Compound  Space group  Method  Remark  Result
hexagonal Ga$_{4}$Se$_{3}$S  No. 186  HSE06+D3  -  average volume per atom 22.9 Å^3/atom
orthorhombic Mg$_{2}$ZnTe$_{3}$  No. 36  r2SCAN  -  enthalpy of formation -0.88 eV atom⁻¹
Sr3Nd4O9  Cc  HSE06  4f moments left out  net magnetic moment μ 0.00 μ_B/atom
PrLuO3  Pnma  r2SCAN  -  calculated density 8.34 g/cm3; formation energy with respect to competing phases 1 meV per atom